When LaCuTeS (space group P21/c) (at 300 K) is calculated with DFT-r2SCAN, the force from third-order IFCs as % of that from second-order IFCs at classical thermal displacements is 20, the four-phonon scattering as a percentage of all scattering of heat-carrying phonons is 9 and the 100 × κC/(κP + κC) is 8.

When BaPdS2 (space group Cmcm) (at 600 K) is calculated with r2SCAN+rVV10, the force from third-order IFCs as % of that from second-order IFCs at classical thermal displacements is 29, the four-phonon scattering as a percentage of all scattering of heat-carrying phonons is 27 and the 100 × κC/(κP + κC) is 14.

When LaMnO₄ (space group #141) (at 300 kelvin) is calculated with r2SCAN+U, the force from third-order IFCs as % of that from second-order IFCs at classical thermal displacements is 15, the four-phonon scattering as a percentage of all scattering of heat-carrying phonons is 9 and the 100 × κC/(κP + κC) is 4.

When eta2-AlCu (at 600 kelvin) is calculated with DFT-r2SCAN, the force from third-order IFCs as % of that from second-order IFCs at classical thermal displacements is 26, the four-phonon scattering as a percentage of all scattering of heat-carrying phonons is 10 and the 100 × κC/(κP + κC) is 12.

We ran DFT-r2SCAN on zircon-type CaCrO₄ (at 300 kelvin) and found that its force from third-order IFCs as % of that from second-order IFCs at classical thermal displacements is 14, its four-phonon scattering as a percentage of all scattering of heat-carrying phonons is 18 and its 100 × κC/(κP + κC) is 7.

We ran r2SCAN+rVV10 on CaYAsSe (space group R3m) (at 600 K) and found that its force from third-order IFCs as % of that from second-order IFCs at classical thermal displacements is 24, its four-phonon scattering as a percentage of all scattering of heat-carrying phonons is 16 and its 100 × κC/(κP + κC) is 3.

We ran DFT-r2SCAN on AlMgO₅P (space group #14) (at 300 kelvin) and found that its force from third-order IFCs as % of that from second-order IFCs at classical thermal displacements is 13, its four-phonon scattering as a percentage of all scattering of heat-carrying phonons is 9 and its 100 × κC/(κP + κC) is 6.

We ran DFT-r2SCAN on TlCr3S5 (space group C2/m) (at 600 K) and found that its force from third-order IFCs as % of that from second-order IFCs at classical thermal displacements is 23, its four-phonon scattering as a percentage of all scattering of heat-carrying phonons is 26 and its 100 × κC/(κP + κC) is 19.